Calculated properties

| Compound | Symmetry | Case | experiment | Method | Remark | Result |
|---|---|---|---|---|---|---|
| orthorhombic silicon(IV) selenide | - | - | SiSe2 (phase not stated): band gap = 2.4 eV | PBE0 | - | calculated electronic band gap 3.2 eV |
| TiCa2SiO6 | Fm-3m | -1.2% uniaxial strain along [001] | - | PBE | - | calculated Eg^dir 2.378 eV |
| GaAlCu2O4 | P-31m | - | - | vdW-DF-C09 | - | me* 0.55 m_0 |
| Ga4PAs2Sb | R3m | - | - | GFN1-xTB (tight binding) | - | volume per atom 25 Å^3/atom |
| Ta2RuAlPb4O12 | I4/mmm | - | - | r2SCAN | - | volume per atom 13 Å^3/atom |
| AlCoMnNb | F-43m | -0.5% biaxial strain in the (001) plane | - | MACE-MPA-0 (machine-learned potential) | - | strain energy 0.584 meV per atom; average in-plane stress (σxx + σyy)/2 (tensile > 0) -1.411 GPa |
| LaLuY2O6 | Pm | -2% uniaxial strain along [010] | - | PBEsol | - | calculated Eg^dir 3.886 eV |
| NbO2 | - | sheet | - | SevenNet-l3i5 (machine-learned potential) | - | lowest ω_opt(Γ) (< 0 if imaginary) 142.3 cm^-1 |
| Ni3Cu3Sn2 | Amm2 | +0.75% biaxial strain in the (001) plane | - | optB88-vdW | - | density of states within about 0.2 eV of the Fermi energy 0.518 states/eV per atom |
| Ti3NbO8 | Pmm2 | -1.2% biaxial strain in the (010) plane | - | r2SCAN | - | a-axis length 3.812 angstrom; lattice parameter b 6.157 angstrom; unit-cell parameter c 8.841 angstrom; mass density 2.917 g cm⁻³; mean nearest-neighbour distance 1.869 angstrom; d_min(Ti–first shell) 1.795 angstrom |
| TaYBr2Cl6 | P1 | -0.5% uniaxial strain along [001] | - | PBE+D3(BJ) | - | me* 2.21 m_0 |
| AlGaSe3 | Cm | - | - | WC | - | calculated Eg^dir 0.929 eV |
| MnP2O7 | P63/m | spins ferromagnetic | - | HSE03 | - | calculated electronic band gap 3.3 eV |
| Ta6AlSiC4 | P-6m2 | - | - | PBEsol | - | heat of formation -0.6 eV atom⁻¹ |
| lanthanum scandium oxide | P3m1 | - | - | PBE | - | heat of formation -3.3 eV atom⁻¹ |
| Ru3VZr2Si3 | Amm2 | +5.4% shear strain between [100] and [010] | - | TPSS | - | total magnetic moment per atom 0.2 μ_B/atom |
| B2 PdAl | - | -1.6% uniaxial strain along [110] | - | MEAM (force field) | without LO-TO splitting | highest Γ-point phonon frequency 266 cm^-1 |
| ZnMn | Pm-3m | -1% biaxial strain in the (110) plane | unstrained Mn0.50Zn0.50 (alloy, β1, CsCl type, Pm-3m): ordered moment = 3.4 μB (for Mn, canted, total Mn moment, neutron diffraction) | PBE | - | density of states within about 0.2 eV of the Fermi energy 0.494 states/eV per atom; average vF 2.894 10⁵ m/s; spin polarization around the Fermi energy -56.95 %; highest spin moment of any atom 2.705 μ_B |
| Al2CoNb | P4/mmm | +1.5% shear strain between [110] and [001] | - | PBEsol | - | total magnetic moment per atom 0.1 μ_B/atom |
| AlGa7Ag4 | Amm2 | - | - | PBEsol | - | density of states within about 0.4 eV of the Fermi energy 0.322 states/eV per atom |
| IrSrBa2O6 | Fm-3m | - | - | r2SCAN | not the ground state | highest spin moment of any atom 1.651 μ_B |
| ilmenite cadmium metastannate | R-3 | +0.8% uniaxial strain along [0001] | - | PBEsol | - | average lateral strain -0.191 % |
| NbCu2KSe4 | Ama2 | at 4 GPa | - | PBE | doubtful | me* 1.27 m_0 |
| Sn2NaAs2 | R-3m | -1.5% biaxial strain in the (0001) plane | - | PBEsol | - | density of states within about 0.2 eV of the Fermi energy 0.311 states/eV per atom; strain energy 4.198 meV per atom; average in-plane stress (σxx + σyy)/2 (tensile > 0) -1.747 GPa |
| Nb2Pb4O9 | P-3m1 | at 4 GPa | - | SCAN | - | me* 0.65 m_0 |
| A-neodymium sesquioxide | - | - | - | r2SCAN | - | total magnetic moment per atom 1.2 μ_B/atom |
| Pb8S3Se5 | Pm | -0.8% biaxial strain in the (001) plane | - | HSE06 | - | calculated Eg^dir 0.733 eV |
| zinc-blende AlP | F-43m | - | - | PBE | - | E − EWZ -4.14 meV per atom |
| Mg4Sb2Se | P4/mmm | - | - | PET-OMat-S (machine-learned potential) | - | heat of formation -0.3 eV atom⁻¹ |
| LiAuTe | P63/mmc | - | - | PET-MAD-S 1.6 (machine-learned potential) | without LO-TO splitting | highest Γ-point phonon frequency 201 cm^-1 |
| SrPbTi2O6 | I4mm | on the lattice of BaSrTi2O6 | - | PBE | - | calculated Eg^dir 2.030 eV |
| SmLa | P4/mmm | - | - | SevenNet-0 (machine-learned potential) | - | heat of formation 0.0 eV atom⁻¹ |